Simulation summary

thermal ALD of Ru on Ru(0001) from Ru(PhEt)(chd), then N2O, doses: 10 Pa for 2 s then 100 Pa for 10 s, with 5 s purges, PhEt: ethylbenzene, chd: 1,3-cyclohexadiene by a mean-field microkinetic model on rev-vdW-DF2 (worse than guessing on published processes) (remark: this model missed its lab check; the model has no sink for the precursor's carbon, so any that stays limits growth; self-limited growth) => net Ru growth per cycle (400 °C) 2.7 atoms/nm²
thermal ALD of RuSi on Ru/Si-terminated CsCl-type RuSi(110) from Ru(acac)3, then SiH3CH3, doses: 10 Pa for 2 s then 100 Pa for 10 s, with 5 s purges, acac: acetylacetonate by a mean-field microkinetic model on r2SCAN+rVV10//rev-vdW-DF2 (worse than guessing on published processes) (remark: this model missed its lab check; the model has no sink for the precursor's carbon, so any that stays limits growth; saturation is unsure, as dense layers rebuild the surface; no growth of RuSi, with solid C favoured; that may be false, as this functional puts deposition too far uphill) => net Ru growth per cycle (100 °C) 0.00 atoms/nm², net Si growth per cycle (100 °C) 0.00 atoms/nm²